Simulation summary

trigonal Ge2As2Te5(0001) with a 1T'-MoTe2(001) overlayer
functional: r2SCAN+rVV10 with HSE06 band edges
remark: this method failed a lab check: a barrier's change between two metals on one substrate
n-type Schottky barrier height: 0.37 eV
p-type Schottky barrier height: 0.08 eV

F-43m CdTe(110) on F-43m InSb(110)
functional: r2SCAN+rVV10 with dielectric-dependent hybrid r2SCAN band edges
remark: this method missed its lab check
band offset CBM(CdTe) − CBM(InSb): 0.63 eV

amorphous Al0.6Mg0.4O0.95N0.24 gate dielectric on 4H-SiC
functional: dielectric-dependent PBE0
remark: a learned potential made the glass
theoretical insulator bandgap Eg: 5.284 eV

film of orthorhombic InS(100) on cubic TlBr(110)
functional: r2SCAN+rVV10
work of separation W_sep: 0.15 J m-2
shortest nearest-neighbor distance across the interface: 3.37 Å
interface dipole: -0.26 eV

interface between Ti3La and amorphous SiO2
functional: r2SCAN
remark: a learned potential made the glass
metal gate effective work function: 3.176 eV
work function Φ of the detached electrode: 2.615 eV
unrelaxed work of adhesion: 2.339 J m-2

I-42d CuAlTe2(001) on F-43m CuI(100), fit 2
functional: r2SCAN+rVV10
ideal work of separation: 1.21 J m-2
distance between the closest film and substrate atoms: 2.51 Å
interface dipole: -0.15 eV

Cd_Al or Cd_Ga at the Al0.5Ga0.5As/GaAs(001) interface, 1.56×10¹⁴ per cm²
functional: r2SCAN
E_rel (Ga site, GaAs interior, main interface site = 0): -0.01 eV
energy change on moving the impurity from the main interface site to the gallium site in the eighth atomic layer of GaAs: -0.01 eV
energy difference ΔE when replacing Ga in the fourth GaAs atomic layer, measured from the main interface site: 0.00 eV
E_rel (Ga site, GaAs atomic layer 2, main interface site = 0): 0.00 eV
energy on the Al site in the first atomic layer of Al0.5Ga0.5As relative to the main interface site: 0.02 eV
energy on the Ga site in the first atomic layer of Al0.5Ga0.5As relative to the main interface site: 0.00 eV

interface of KNbO3 with CaSnO3, coherently strained to (001)-oriented KNbO3
functional: a dielectric-dependent hybrid with spin–orbit coupling
band offset VBM(KNbO3) − VBM(CaSnO3): 0.805 eV
theoretical bandgap of KNbO3: 2.889 eV
theoretical bandgap of CaSnO3: 4.792 eV